First-principles data

HSE06 hybrid DFT run on Ca2Ni in Cmcm, (001) surface, 7.9 Å film finished: near-Fermi-level density of states (DOS, window half-width ≈ 0.2 eV) = 0.652 states/eV per atom